Within RPBE on rev-vdW-DF2 geometries, one Ca atom on suspended single-layer 1H-TaS2 with two vertically aligned S vacancies, one per face (remark: the same calculation in r2SCAN+rVV10 missed its lab check) is found to have an energy of the transition state for crossing the sheet, with the free atom as zero of -0.65 eV and a ΔE_TS for passing through the sheet (ref. adatom on pristine sheet) of 3.53 eV. a single Ru atom on free-standing graphene with a divacancy whose rim is decorated with one H on each of its 4 atoms was studied in RPBE on r2SCAN+rVV10 geometries (remark: the same calculation in r2SCAN+rVV10 missed its lab check), where its energy of the transition state for crossing the sheet, with the free atom as zero equals -1.60 eV and its ΔE_TS for passing through the sheet (ref. adatom on pristine sheet) equals -0.68 eV. one Cr atom on free-standing monolayer 1H-WSe2 with two Se vacancies, one in each face and as close as they can be was studied in r2SCAN+rVV10 (remark: this method missed its lab check; the top is a crossing of two electronic states), where its energy of the transition state for crossing the sheet, with the free atom as zero equals 0.10 eV, its energy change on moving one Cr atom from the bulk to the transition state for crossing the sheet equals 3.84 eV and its ΔE_TS for passing through the sheet (ref. adatom on pristine sheet) equals 0.98 eV. Within RPBE on r2SCAN+rVV10 geometries, Au/GaSe monolayer with one upper-face Se monovacancy (one Au atom, no substrate) (remark: the same calculation in r2SCAN+rVV10 missed its lab check; the highest hop lies on one face, not in the crossing) is found to have an energy of the transition state for crossing the sheet, with the free atom as zero of 0.19 eV and a ΔE_TS for passing through the sheet (ref. adatom on pristine sheet) of 0.44 eV.